Computed values

According to GGA-PBEsol, HfZrPb (P4/nmm) (remark: without LO-TO splitting) has a maximum zone-center phonon frequency (no LO-TO splitting) of 183 1/cm. According to PET-OMat-S (machine-learned potential), Hf3Ti2CN4 (P-6m2) has a formation enthalpy of -1.19 eV atom⁻¹. According to HSE, In3AuSb2Te2 (P-4m2) has a calculated energy band gap of 0.00 eV. At the GGA-PBEsol level, ScSi2NbO8 (I-4m2) shows a hole conductivity effective mass (directional harmonic mean) of 2.470 m0, an arithmetic mean of the Voigt and Reuss shear moduli of 105.8 GPa, a VRH Young's modulus of 274.1 GPa, a C11 of 402.5 GPa and a C12 of 77.36 GPa. According to GGA-PBEsol, Pd2VCd (P4/mmm) (remark: without LO-TO splitting) has a maximum zone-center phonon frequency (no LO-TO splitting) of 276 1/cm. According to PBEsol+DMFT, Sn2Rh (I4/mcm) has a largest screened d-shell local moment in the paramagnetic phase of 0.041 μ_B, an instantaneous d-shell moment (maximum over sites) of 1.151 μ_B and a quasiparticle mass enhancement of 1.058. According to vdW-DF-cx, Cd2Ge2AsP3 (C2) (under uniaxial strain of -1% in the [100] direction) has a ΔE vs. the undeformed cell of 0.492 meV atom⁻¹ and a stress along the uniaxial loading direction (positive for tension) of -0.658 GPa. According to HISS, AlBa2Te4 (P21/m) has a density of states within about 0.4 eV of the Fermi energy of 0.057 states/eV per atom. At the HSE level, Sb2Te5 (Fdd2) (lattice fixed to that of As2Te5) (remark: doubtful: it relaxed to a cell whose proportions differ from the given one's by over 8%) shows a calculated direct band gap of 1.877 eV. According to GGA-PBEsol, In3NiCu (P3m1) (lattice fixed to that of PdNiIn3) has a bulk resistivity × MFP, c direction of 20.27 10⁻¹⁶ Ω m². According to HISS, Al5Ag3 (P4mm) has a calculated energy band gap of 0.00 eV. According to PBEsol+DMFT, GaFeMn (I4mm) has a largest screened d-shell local moment in the paramagnetic phase of 2.271 μ_B and an instantaneous d-shell moment (maximum over sites) of 2.838 μ_B. At the DFT-LDA level, Ba4SiP (P4/mmm) shows an atomic volume of 36.6 Å3/atom. According to r²SCAN, Al3Ru4W (I4/mmm) has an a-axis length of 4.263 angstrom, a c lattice constant of 12.03 angstrom, a D_calc of 10.16 g/cm3, a mean nearest-neighbor separation of 2.594 angstrom, a minimum distance from W to its nearest neighbors of 2.613 angstrom and a longest W bond length in the first coordination shell of 2.613 angstrom. According to r²SCAN, AlSiP (P3m1) (-3% biaxial strain in the (0001) plane) (remark: without LO-TO splitting) has a maximum zone-center phonon frequency (no LO-TO splitting) of 531 1/cm. At the r²SCAN level, InAsO4 (I41/amd) shows an atomic volume of 12.1 Å3/atom. At the HSE level, CdMg3O2S2 (C2) (lattice fixed to that of Mg3ZnO2S2) shows a calculated direct band gap of 3.234 eV. According to HISS, HgCdSe2 (Cm) has a calculated energy band gap of 1.03 eV. At the GGA-PBEsol level, Pt4Co (I4/m) shows a speed of sound (shear waves, polycrystal) of 2.222 km/s and an elastic-constant Debye temperature T_D of 306.1 K. At the PET-OMat-S (machine-learned potential) level, Rh2PtGa (P4/mmm) shows a bulk elastic modulus of 207 GPa. According to r2SCAN+D3(BJ)-ATM, TiZrCa2O6 (C2/m) (lattice fixed to that of Sr2ZrTiO6) (remark: without LO-TO splitting) has a maximum zone-center phonon frequency (no LO-TO splitting) of 755 1/cm. At the HSE level, In3BN4 (P-43m) shows a calculated energy band gap of 0.74 eV. At the PBE0 level, AuSnAs (R3m) shows a calculated direct band gap of 1.877 eV. At the HSE level, CaAsH (P21/m) shows a ⟨d⟩ from the Ca site to its 3 NNs of 2.598 angstrom. At the GGA-PBEsol level, VTl3Se2S2 (Fmm2) (remark: doubtful) shows an orientationally averaged electronic relative permittivity ε_r,∞ of 9.472 and a static refractive index n(0) averaged over directions of 3.078. According to r2SCAN+D4, PNSe (P32) has a softest optical mode frequency at q = 0 (negative if unstable) of 62.05 1/cm, an orientationally averaged electronic relative permittivity ε_r,∞ of 6.497, a static refractive index n(0) averaged over directions of 2.549 and a signed birefringence (n_ε − n_ω) of -0.014. According to r²SCAN, Al2Ga3N3P2 (R3m) has a D_calc of 4.240 g/cm3, a mean nearest-neighbor separation of 2.002 angstrom, an a-axis length of 3.420 angstrom, a c lattice constant of 42.59 angstrom and a ⟨d⟩ from the P site to its 4 NNs of 2.259 angstrom. According to PET-OMat-S (machine-learned potential), CaLa2Ir (R3m) has an arithmetic mean of the Voigt and Reuss shear moduli of 10.33 GPa, a VRH Young's modulus of 27.04 GPa, a C11 of 48.68 GPa, a C12 of 22.99 GPa, a C13 of 15.03 GPa and a C33 of 25.18 GPa. According to HSE, SnZr2Zn (I4/mmm) has an atomic volume of 20.2 Å3/atom. At the r²SCAN level, Pb3Ca2O8 (C2/m) shows a static k value of 11.2. At the DFT-LDA level, SiH3I (Pmn21) (pressurized to 3 GPa) (remark: without LO-TO splitting) shows a maximum zone-center phonon frequency (no LO-TO splitting) of 2150 1/cm. According to r²SCAN, MgBeZn2O4 (P3m1) has a calculated direct band gap of 2.346 eV.